* Cs2Mg2Zn6As3P3 in Fmm2, Fmm2 order with 57% unlike pairs: DFT (PBEsol) relative energy taking the C2 atomic ordering with 73% unlike-species pairs as zero -5.866 meV per atom